DFT results

Task: estimate the r2SCAN+rVV10 result for La$_{2}$Th$_{2}$O$_{7}$ in Fd$\bar{3}$m.
Answer: E$_{form}$ -3.89 eV/atom

Q: What does r2SCAN+rVV10 give for Cd$_{2}$Sb$_{2}$AsI in C2/c?
A: The E$_{form}$ is -0.24 eV/atom.

Q: What does HSE06 give for Ba$_{4}$Nb$_{3}$F$_{23}$ in Cc?
A: The calculated minimum vertical gap between the valence and conduction bands is 6.34 eV.

Q: What does r2SCAN give for Co21Ga2B6 in Fm-3m?
A: The E$_{form}$ is -0.11 eV/atom.

Q: What does r2SCAN+U+rVV10 give for Cu$_{14}$MgO$_{16}$ in P$\bar{1}$ (remark: the magnetic order is undecided)?
A: The magnetisation μ$_{0M}$ is 0.04 T, the magnitude of the spin polarisation of the Fermi-level density of states is 5 % and the magnetic energy difference ΔE = E$_{other}$ − E$_{FM}$ (lowest-energy other order) is -39 meV per magnetic atom.

Task: estimate the r2SCAN result for RhAsSe in P2$_{1}$3.
Answer: crystal density 8.02 g cm⁻³, signed distance to the hull of all other phases (positive above) 10 meV/atom and cohesive energy E$_{c}$ 4.27 eV/atom
Experimentally, RhAsSe (pyrite type, Pa-3) has a density of 8.16 g/cm³ (298 K, X-ray density).

Task: estimate the r2SCAN result for the (01-12) surface of Ag8Ru8O27 in R3m.
Answer: specific surface energy 0.90 J/m2

Task: estimate the r2SCAN+rVV10 result for bismuthyl nitrate in Aem2.
Answer: E$_{form}$ -0.77 eV/atom

Q: What does r2SCAN+rVV10 give for SrTi(BO$_{3}$)$_{2}$ in R$\bar{3}$?
A: The crystal density is 3.77 g cm⁻³, the signed distance to the hull of all other phases (positive above) is 25 meV/atom and the cohesive energy E$_{c}$ is 6.75 eV/atom.

Task: estimate the G₀W₀@HSE06 with spin-orbit coupling result for La4Si4O13 in P-1 (start: HSE06).
Answer: calculated VBM–CBM gap 6.99 eV

Task: estimate the r2SCAN result for RbSc3Ru2Sn in I4/mmm.
Answer: volume per atom 24.0 Å³/atom

Q: What does r2SCAN give for KZnAs in P6$_{3}$/mmc?
A: The crystal density is 3.79 g cm⁻³, the signed distance to the hull of all other phases (positive above) is -103 meV/atom and the cohesive energy E$_{c}$ is 2.34 eV/atom.

Q: What does r2SCAN give for TiNi$_{6}$Pt$_{4}$ZnAl$_{8}$ in P4mm?
A: The E$_{form}$ is -0.77 eV/atom.

Task: estimate the r2SCAN result for Al$_{2}$SnS$_{4}$ in I422.
Answer: volume per atom 22.6 Å³/atom

Q: What does r2SCAN give for Hf7AsO16 in P1?
A: The E$_{form}$ is -3.42 eV/atom.

Q: What does r2SCAN give for DyRuSiB in P2$_{1}$2$_{1}$2$_{1}$?
A: The crystal density is 8.53 g cm⁻³ and the DOS(E$_{F}$) is 0.185 per eV per atom.

Q: What does derived from HSE06, and from the study of doping limits (r2SCAN+rVV10, against HSE06's band edges) give for SrSmSbS$_{4}$ in Pnma?
A: The energy span from the hole-doping limit to the electron-doping limit is 0.72 eV.

Q: What does r2SCAN+rVV10 give for NaTiW5Si12N24 in Pm?
A: The calculated VBM–CBM gap is 0.00 eV.

Q: What does r2SCAN give for Pd$_{3}$Au$_{2}$Hg$_{2}$Cd$_{4}$ in Cmmm?
A: The E$_{form}$ is -0.27 eV/atom.

Q: What does HSE06 give for samarium dioxymonocarbonate in C2/c (remark: 4f levels left out)?
A: The calculated minimum vertical gap between the valence and conduction bands is 5.81 eV.

Task: estimate the r2SCAN result for the (111) surface plane of beta-brass (CuZn) in Pm$\bar{3}$m.
Answer: specific surface energy 1.52 J/m2

Task: estimate the r2SCAN result for AgCr$_{2}$As$_{2}$S$_{4}$ in P3m1.
Answer: E$_{form}$ -0.59 eV/atom

Q: What does HSE06 give for Li10BaLa4Al4SiO20 in Cm?
A: The E$_{form}$ is -2.82 eV/atom.

Q: What does r2SCAN+rVV10 give for K$_{2}$CaZrTe$_{4}$ in P2/m?
A: The E$_{form}$ is -1.39 eV/atom.